Calculated properties

* Rb2Sb2OF10 [P2_1/c, monoclinic]: r²SCAN occupation n_2p per O atom 5.1, centroid of the occupied O 2p PDOS (E_VBM = 0) -1.15 eV, occupation n_2p per F atom 5.6, centroid of the occupied F 2p PDOS (E_VBM = 0) -2.19 eV
* Sb3Te [Pmm2]: r2SCAN+rVV10 ΔEf 0.03 eV per atom
* Sr5In3 [I4/mcm, tetragonal]: r²SCAN logarithmic derivative of the magnetic moment with respect to volume 0.75
* La4SbNSe2 [Cmcm, orthorhombic]: HSE06 calculated band-gap energy 0.00 eV